Calculated properties

crystal  space group  case  theory  remark  result  expt.
monoclinic Pt3S5Te  #8  +1.5% uniaxial strain along [010]  r²SCAN+D3(BJ)  -  theoretical E_gap 0.00 eV  -
trigonal MnS2  #164  -  LAK  doubtful: it includes the strain energy of another functional's geometry  formation energy -0.76 eV atom⁻¹  MnS2 (Pa-3): formation enthalpy = -224 kJ/mol (298 K)
monoclinic Mg3O4V  #13  -  PET-OMat-S (machine-learned potential)  -  volume 10.0 Å³ per atom  -
rhombohedral CrZn3Zr2  #166  -  DFT (PBEsol)  -  density of electronic states g(E) within roughly 0.4 eV on either side of the Fermi level 0.963 states/eV per atom; Hill-averaged shear modulus GH 57.42 GPa; Hill-averaged Young's modulus 147.1 GPa; stiffness matrix element C11 172.3 GPa; stiffness matrix element C12 81.29 GPa; stiffness matrix element C13 73.91 GPa  -